Simulation summary

| formula | case | functional | remark | adsorption energy (negative if bound) [eV] | formation energy (against CH4(g) and H2(g)) [eV] |
|---|---|---|---|---|---|
| dmbd adsorbed on Ru/Si-terminated CsCl-type RuSi(110) | dmbd: 2,3-dimethylbutadiene | rev-vdW-DF2 | this method missed its lab check | -1.52 | 4.29 |